Simulation summary

DFT-HSE06 run on Fe3Ge (space group Fm-3m), (110) surface, 6.0 Å film finished: theoretical energy band gap = 0.0 eV
DFT-r2SCAN run on FeIr₂Rh, (100) film, ~8 Å thick ({110} of the parent tetragonal lattice) finished: theoretical energy band gap = 0.0 eV